formula	symmetry	functional	electron mass (along b) [m_e]	electron mass (along c) [m_e]	electron mass (normal to the bc plane) [m_e]
CrTe3	P2_1/c	r²SCAN+rVV10	0.49	0.70	14